First-principles data

formula  symmetry  method  theoretical Eg^dir [eV]
Bi2Sb4O8S  P-1, no. 2  PBEsol  1.950
ScInTe3  Cmc21  r2SCAN+rVV10  0.843